Computed values

triclinic MgZnCdSe2Te (space group P1, No. 1)
functional: optB88-vdW
remark: doubtful: it includes the strain energy of another functional's geometry
energy of mixing from MgZn2Se2Te and MgCd2Se2Te in the Cm structure: 1.347 meV/atom